Simulation summary

DD-RSH-CAM run on CsSrBiBr6 in P-31c, #163 finished: theoretical Eg = 6.08 eV
EV93 run on MnFe8Pt2Pd in Amm2, #38, +4.5% shear strain between [001] and [010] (remark: not the ground state) finished: theoretical Eg = 0.00 eV